Computed values

monoclinic AlHTe2 (space group Pm, monoclinic) was studied in HSE06 hybrid DFT, where its calculated Eg (direct) equals 2.22 eV.
Ba2YVO6 (space group Fm-3m) was studied in HSE06 hybrid DFT, where its calculated Eg (direct) equals 2.89 eV.